First-principles data

formula; space group; system; functional; remark; result
monoclinic Cs2GeSe4; C2/m, monoclinic; substitutional barium on the cesium site (Ba_{Cs}) (site 2 of 2), 1 out of 12; r²SCAN; -; "calculated width of the largest electronic gap close to EF 1.589 eV; calculated HOMO-LUMO energy gap ΔEHL 0.000 eV"
Ga5P3As2; Imm2; (100) surface, 7.8 Å film; r²SCAN; -; surface formation energy 0.8 J/m^2
monoclinic C4MoTiZr2; C2/m, monoclinic; neutral missing titanium atom (v_{Ti}), 32-atom cell, chemical potentials of the pure elements; PET-OMat-S (machine-learned potential); -; formation enthalpy 6.6 eV
Hf4ZrS4Se6; Cm; sheet, 1 layer; optB88-vdW; -; electron affinity χ 5.3 eV
orthorhombic CdPb3S4; Imm2, orthorhombic; neutral missing sulfur atom (v_{S}) (next to 2 Cd and 3 Pb), 24-atom cell, chemical potentials of the pure elements; DFT-LDA; -; formation enthalpy 2.3 eV
monoclinic Al3Au7La2; P2/m, monoclinic; -; r²SCAN; -; density of states within about 0.4 eV of the Fermi energy 0.433 states/eV per atom
PtAgCu6; P4/mmm; Au substituting for Ag, 1 in 4; GGA-PBEsol; -; density of states within about 0.4 eV of the Fermi energy 0.289 states/eV per atom
cubic C6Cr23; Fm-3m, cubic; substitutional magnesium on the chromium site (Mg_{Cr}) (4-fold site), 1 out of 23; HSE; doubtful: it includes the strain energy of another functional's geometry; substitution energy E_sub 0.5 eV
(010)-oriented orthorhombic BaNOY surface; Pca21, orthorhombic; film thickness 8.4 Å; HSE; -; calculated lowest direct bandgap 1.831 eV
rhombohedral C3NbTa2W; R3m, rhombohedral; neutral antisite tantalum on the tungsten sublattice (Ta_{W}), 28 atoms/cell; r²SCAN+SOC; -; density of states within about 0.4 eV of the Fermi energy 0.336 states/eV per atom
trigonal Ge2Si3Sn3; P3m1, trigonal; neutral missing germanium atom (v_{Ge}) (next to 4 Si), 32-atom cell, chemical potentials of the pure elements; DFT-LDA; doubtful: it includes the strain energy of another functional's geometry; formation enthalpy 1.6 eV
rhombohedral CaHf4S8; R-3m, rhombohedral; substitutional molybdenum on the hafnium site (Mo_{Hf}) (site 1 of 2), 1 out of 8; r²SCAN; -; spin polarisation in the vicinity of the Fermi level -24.34 %
tetragonal Ag12InSn3; P4/mmm, tetragonal; neutral missing silver atom (v_{Ag}) (site 4 of 5), 32-atom cell, chemical potentials of the pure elements; MS-PBEl; doubtful: it includes the strain energy of another functional's geometry; formation enthalpy 0.6 eV
orthorhombic BFeIr; Fdd2, orthorhombic; -; r²SCAN; -; "density of states within about 0.4 eV of the Fermi energy 0.475 states/eV per atom; spin polarisation in the vicinity of the Fermi level -53.86 %; largest atomic spin magnetic moment 2.975 μ_B"
Ba3MgTaNbO9; P3m1; neutral Ba interstitial, 30-atom cell; DD-PBE0; -; "calculated width of the largest electronic gap close to EF 2.261 eV; calculated HOMO-LUMO energy gap ΔEHL 1.329 eV"
(11-20)-oriented rhombohedral AlCoCu2 surface; R3m, rhombohedral; film thickness 3.9 Å; GGA-PBEsol; -; WF 4.4 eV
monoclinic BaO12Sr3Zr4; Pm, monoclinic; substitutional niobium on the zirconium site (Nb_{Zr}) (site 1 of 2), 1 out of 8; GGA-PBEsol; -; substitution energy E_sub 2.7 eV
monoclinic ScSi2; C2/c, monoclinic; substitutional tungsten on the scandium site (W_{Sc}), 1 out of 16; MS-B86bl; -; density of states within about 0.4 eV of the Fermi energy 0.344 states/eV per atom
monoclinic FO3PSn; P21/c, monoclinic; atomically thin sheet, 1 ML; vdW-DF-cx; -; ionization potential (IP) 6.7 eV
GeSiTa4; -; (101)-cut slab, approximately 8 Å thick, with Pb on the outermost Ge sites; HSE; -; calculated bandgap 0.0 eV
(110)-oriented tetragonal La5SnTe4 surface; I4/m, tetragonal; film thickness 14.4 Å; r²SCAN; -; density of states within about 0.2 eV of the Fermi energy 0.572 states/eV per atom
triclinic C4Ti2VW; P-1, triclinic; substitutional zirconium on the tungsten site (Zr_{W}), 1 out of 4; r²SCAN+rVV10; doubtful: it includes the strain energy of another functional's geometry; substitution energy E_sub -1.1 eV
triclinic As3Be2PPbSn; P1, triclinic; -; HSE; -; cell volume per atom 22 Å^3/atom
tetragonal In4SnTe5; I4/mmm, tetragonal; -; PET-OMAD-S (machine-learned potential); -; "C44 11.57 GPa; Poisson's ratio (Hill) 0.330; polycrystalline longitudinal sound velocity 3.119 km/s; polycrystalline shear wave velocity 1.572 km/s; θD from elastic constants 170.0 K"